We ran r²SCAN on AlCuPt$_2$W$_2$ (#11) and found that its distance from tungsten to the closest atom in its first coordination shell is 2.715 Å.

We ran r²SCAN on In$_4$OP$_4$Zn (#160) and found that its crystallographic density D$_x$ is 4.746 g/cm³, its average nearest-neighbour interatomic distance is 2.385 Å, its unit-cell parameter a is 4.077 Å, its c is 48.45 Å and its average distance from the O site to its 4 nearest neighbors is 2.337 Å.

When Br$_4$CrLi$_2$ (#12) (biaxially strained by +1.6% in the (010) plane, cell otherwise fixed) is calculated with HSE06, the calculated energy band gap is 3.02 eV.

When Au$_4$PdY (#216) is calculated with PBEsol, the transverse acoustic velocity v$_T$ in polycrystalline form is 1.810 km s⁻¹ and the θ$_D$ from elastic constants is 228.8 K.

When C$_4$Hf$_2$TiW (#12) is calculated with LDA, the density of states within about 0.2 eV of the Fermi energy is 0.312 states/eV per atom.

We ran PBEsol on Al$_3$Co$_4$Si (#123) and found that its elastic stiffness c13 is 158.6 GPa, its elastic stiffness c33 is 265.7 GPa, its elastic stiffness c44 is 145.7 GPa, its largest atomic spin magnetic moment is 0.445 Bohr magnetons, its MCA energy (positive for easy-axis anisotropy) is 0.000 meV per atom and its K$_u$ is -0.004 MJ/m³.

We ran r²SCAN on ordered Hf$_{0.75}$Zr$_{0.25}$O$_2$ (#166) (P = 10 GPa) and found that its (V − V$_0$)/V$_0$ is -3.355 %.

We ran PBEsol on Hf4RuN4 (I4/m) and found that its density of states within about 0.2 eV of the Fermi energy is 0.435 states/eV per atom.